DFT results

compound  symmetry  system  functional  total magnetic moment per atom [μ_B/atom]
tetragonal AuCrLu2C  P4/mmm, #123  at a pressure of 4 GPa  HSE06  0.5